First-principles data

[optB88-vdW//rev-vdW-DF2] (CH3)3CN on the (110) surface of molybdenum precovered with 7.1 chlorine atoms per nm², supercell area of 1.12 nm² (remark: the same calculation in rev-vdW-DF2 missed its lab check on clean surfaces): formation energy E_f with respect to gaseous CH4, NH3 and H2 = 1.88 eV, adsorption energy penalty vs. the clean surface (positive = weaker binding) = 1.30 eV
[r2SCAN+rVV10//rev-vdW-DF2] CH3C(N)NC(CH2)CO on the (111) surface of copper (remark: the same calculation in rev-vdW-DF2 missed its lab check): formation energy relative to CH4(g), H2O(g), NH3(g) and H2(g) = 8.79 eV
[HSE] interstitial hydrogen near the interface between amorphous HfO2 and the underlying amorphous InGaZnO4, 6.8 Å into the amorphous InGaZnO4 from interface 1, bonded to 1 O at charge +1, bonded to 1 O at charge -1, Fermi level at the VBM of amorphous InGaZnO4, against H2 molecules (remark: one site in one model; the H stays a proton, with its electrons on the stack's own atoms; not checked against measurements): formation energy for a defect charge of -1 = 3.36 eV
[DD-PBE0] fluorine interstitial defect in a-In-Ga-O, In/Ga = 1/5, site where it relaxes to a fluoride ion in the -1 charge state, F coordinated to Ga (1.95 Å) and In (2.16 Å), Fermi level at the CBM, relative to ½F2 (remark: a learned potential made the glass; not checked against measurements; one site in one model): energy of formation for charge state -1 = -4.31 eV
[r²SCAN] oxygen interstitial defect in a-In-Zn-O, In/Zn = 1/3, at a site where it rests at charge 0 as a peroxide ion, with O bonded to Zn at 2.00 Å, Zn at 2.08 Å, Zn at 2.22 Å, and O bonded to Zn at 2.04 Å, In at 2.13 Å, Zn at 2.13 Å, Fermi level at the conduction band minimum, against ½O2 (remark: a learned potential made the glass; not checked against measurements, and a related check on crystals missed; one site in one model): energy of formation for charge state 0 = 0.85 eV, energy of formation for charge state -2 = -0.08 eV
[r2SCAN+rVV10//rev-vdW-DF2] NH2NH on the (111) surface of rhodium precovered with 4.0 chlorine atoms per nm², supercell area of 1.01 nm² (remark: the same calculation in rev-vdW-DF2 missed its lab check on clean surfaces; the slab's lower magnetic state isn't used): E_f (vs. NH3(g), H2(g)) = 0.62 eV, adsorption energy penalty vs. the clean surface (positive = weaker binding) = 0.20 eV
[HISS] O interstitial in amorphous In-Ga-Zn-O (In:Ga:Zn = 1:1:2), relative to (1/2)O2 with EF at the CB minimum, site whose relaxed q = 0 state is a peroxy group, bonds in Å: first O to Zn 2.01 and In 2.17, second O to Zn 1.97 and In 2.29 (remark: a learned potential made the glass; not checked against measurements, and a related check on crystals missed; a single hole may be bound too weakly; one site in one model; includes a lasting rearrangement of the glass): energy of formation for charge state -1 = -0.30 eV
[RPBE//rev-vdW-DF2] CHCHCC* on the Mo/N-terminated β-Mo2N(001) surface (remark: the same calculation in rev-vdW-DF2 missed its lab check): E_f (vs. CH4(g), H2(g)) = 5.65 eV